First-principles data

When the reaction Al(Me-amd)(CH3)2* → Al(CH3)2* + Me-amd* on Rh(111) (Me-amd: N,N'-dimethylacetamidinate) is calculated with harmonic transition-state theory on rev-vdW-DF2 (remark: this method missed its lab check on barriers), the log10 of the forward rate constant in s⁻¹ (200 °C) is 10.3, the log10 of the forward rate constant in s⁻¹ (300 °C) is 10.9, the log10 of the forward rate constant in s⁻¹ (400 °C) is 11.3, the log10 of the backward rate constant in s⁻¹ (300 °C, per site at unit coverages) is 9.4 and the log10 of the reaction probability per collision from the gas (300 °C) is 0.0.
When the surface reaction cyclo[C(CH₂CH₃)CH₂CH₂CHCHCH](ads) → cyclo[C(CH₂CH₃)CH₂CHCHCHCH](ads) + H(ads) on Mo(321) is calculated with harmonic transition-state theory on r2SCAN+rVV10//rev-vdW-DF2 (remark: the same calculation in rev-vdW-DF2 missed its lab check on barriers), the log10 of the forward rate constant in s⁻¹ (200 °C) is 9.4, the log10 of the forward rate constant in s⁻¹ (300 °C) is 10.1, the log10 of the forward rate constant in s⁻¹ (400 °C) is 10.6, the log10 of the backward rate constant in s⁻¹ (300 °C, per site at unit coverages) is 3.3 and the log10 of the reaction probability per collision from the gas (300 °C) is 0.0.